an isolated pair of neutral N and La atoms, lowest electronic state found, positive if the La end is positive by scalar-relativistic r2SCAN -> dipole moment μ at an interatomic distance of 0.2 Å 2.86 D, dipole moment μ at an interatomic distance of 0.25 Å 5.33 D, dipole moment μ at an interatomic distance of 0.3 Å 4.55 D, dipole moment μ at an interatomic distance of 0.35 Å 3.33 D, dipole moment μ at an interatomic distance of 0.4 Å -0.10 D, dipole moment μ at an interatomic distance of 0.45 Å 0.87 D
gaseous Ga(C6H15N)Cl3 (C6H15N has SMILES CCN(CC)CC), from the crystal with space group Pna21, 4 formula units per primitive cell, hypothetical packing copied from the Al analogue, an ordered model of a disordered crystal by rev-vdW-DF2 -> permanent dipole moment 7.26 D, mean distance between bonded gallium and chlorine atoms 2.176 Å, mean distance between bonded gallium and nitrogen atoms 2.099 Å
neutral S atom interacting with a neutral Ti atom in vacuum, sign convention: + for a positive Ti end, state: lowest found by scalar-relativistic r2SCAN -> dipole moment μ at an interatomic distance of 1 Å 1.70 D, dipole moment μ at an interatomic distance of 1.1 Å 1.28 D, dipole moment μ at an interatomic distance of 1.2 Å -0.17 D, dipole moment μ at an interatomic distance of 1.3 Å 0.62 D, dipole moment μ at an interatomic distance of 1.4 Å 1.61 D, dipole moment μ at an interatomic distance of 1.5 Å 2.28 D
gaseous SeI, name: selenium monoiodide by ωB97M-V without VV10//ωB97X-D3(BJ) -> permanent dipole moment 0.23 D
gaseous Zr(MeCp)2Me, name: methylbis(methylcyclopentadienyl)zirconium by ωB97M-V without VV10//ωB97X-D3(BJ) -> permanent dipole moment 1.26 D
gaseous SnH3(iPr), name: trihydrido(isopropyl)tin by ωB97M-V without VV10//ωB97X-D3(BJ) -> permanent dipole moment 0.96 D
gaseous MgCpEt by PBE0-D3(BJ) -> permanent dipole moment 0.72 D, orbital energy of the HOMO -6.31 eV, calculated ε_LUMO − ε_HOMO 5.88 eV, vibrational zero-point energy 387.0 kJ/mol, standard molar entropy at 298 K 392 J/(mol K), strongest infrared absorption peak, harmonic wavenumber 802 cm-1
neutral Li atom interacting with a neutral Ir atom in vacuum, sign convention: + for a positive Ir end, state: lowest found by scalar-relativistic r2SCAN -> dipole moment μ at an interatomic distance of 0.125 Å 0.50 D, dipole moment μ at an interatomic distance of 0.15 Å 0.55 D, dipole moment μ at an interatomic distance of 0.2 Å 0.69 D, dipole moment μ at an interatomic distance of 0.25 Å 0.85 D, dipole moment μ at an interatomic distance of 0.3 Å 1.05 D, dipole moment μ at an interatomic distance of 0.35 Å 1.25 D